{"formula": "single gas-phase pair of neutral Zn and Sb atoms", "case": "most stable electronic state found, plus sign indicates excess positive charge on the Sb side", "xc": "scalar-relativistic r²SCAN", "dipole moment (0.7 Å apart) [D]": -3.27, "dipole moment (0.8 Å apart) [D]": -1.23, "dipole moment (0.9 Å apart) [D]": -0.36, "dipole moment (1 Å apart) [D]": -0.13, "dipole moment (1.1 Å apart) [D]": -0.13, "dipole moment (1.2 Å apart) [D]": 0.01}
{"formula": "single gas-phase pair of neutral Sr and Bi atoms", "case": "most stable electronic state found, plus sign indicates excess positive charge on the Bi side", "xc": "scalar-relativistic r²SCAN", "dipole moment (2.4 Å apart) [D]": -7.92, "dipole moment (2.6 Å apart) [D]": -6.42, "dipole moment (2.8 Å apart) [D]": -7.04}
{"formula": "gaseous Si(NH2)3(cyclo[C(CH2CH3)CHCHCHCH])", "xc": "ωB97X-D3(BJ)", "dipole moment [D]": 1.06}
{"formula": "single gas-phase pair of neutral N and Nb atoms", "case": "most stable electronic state found, plus sign indicates excess positive charge on the Nb side", "xc": "scalar-relativistic r²SCAN", "dipole moment (0.15 Å apart) [D]": 2.59, "dipole moment (0.2 Å apart) [D]": 2.51, "dipole moment (0.25 Å apart) [D]": 0.23, "dipole moment (0.3 Å apart) [D]": 0.43, "dipole moment (0.35 Å apart) [D]": 0.73, "dipole moment (0.4 Å apart) [D]": 0.80}
{"formula": "single gas-phase pair of neutral Na and Ca atoms", "case": "most stable electronic state found, plus sign indicates excess positive charge on the Ca side", "xc": "scalar-relativistic r²SCAN", "dipole moment (1.5 Å apart) [D]": 1.51, "dipole moment (1.6 Å apart) [D]": 1.17, "dipole moment (1.8 Å apart) [D]": 0.58, "dipole moment (2 Å apart) [D]": 0.14, "dipole moment (2.2 Å apart) [D]": -0.18, "dipole moment (2.4 Å apart) [D]": -0.40}
{"formula": "gaseous ScCl2(NCO)", "xc": "PBE0-D3(BJ)", "dipole moment [D]": 0.43, "HOMO energy [eV]": -8.92, "computed HOMO-LUMO gap [eV]": 5.82, "zero-point energy [kJ/mol]": 41.1, "standard entropy at 298 K [J/(mol K)]": 375, "harmonic wavenumber of the strongest infrared band [cm-1]": 2336}
{"formula": "gaseous Ru(EtCp)(SiH3)", "xc": "ωB97X-D3(BJ)", "dipole moment [D]": 1.65}
{"formula": "an isolated pair of neutral Nb and Au atoms", "case": "lowest electronic state found, positive if the Au end is positive", "xc": "scalar-relativistic r²SCAN", "dipole moment (0.35 Å apart) [D]": -2.38, "dipole moment (0.4 Å apart) [D]": -5.90, "dipole moment (0.45 Å apart) [D]": -1.77, "dipole moment (0.5 Å apart) [D]": -2.40, "dipole moment (0.6 Å apart) [D]": -4.03, "dipole moment (0.7 Å apart) [D]": -5.61}
{"formula": "gaseous GaMe(OtBu)", "case": "name: (tert-butoxo)(methyl)gallium", "xc": "ωB97M-V without VV10//ωB97X-D3(BJ)", "dipole moment [D]": 0.82}
{"formula": "gaseous HfCpCl3", "case": "name: trichloro(cyclopentadienyl)hafnium", "xc": "ωB97M-V without VV10//ωB97X-D3(BJ)", "dipole moment [D]": 4.24}
{"formula": "an isolated pair of neutral H and Mo atoms", "case": "lowest electronic state found, positive if the Mo end is positive", "xc": "scalar-relativistic r²SCAN", "dipole moment (0.25 Å apart) [D]": 0.22, "dipole moment (0.3 Å apart) [D]": 0.25, "dipole moment (0.35 Å apart) [D]": 0.28, "dipole moment (0.4 Å apart) [D]": 0.32, "dipole moment (0.45 Å apart) [D]": 0.35, "dipole moment (0.5 Å apart) [D]": 0.40}
{"formula": "gaseous TiF2Cl2", "xc": "PBE0-D3(BJ)", "dipole moment [D]": 0.23, "HOMO energy [eV]": -9.86, "computed HOMO-LUMO gap [eV]": 6.33, "zero-point energy [kJ/mol]": 20.2, "standard entropy at 298 K [J/(mol K)]": 344, "harmonic wavenumber of the strongest infrared band [cm-1]": 803}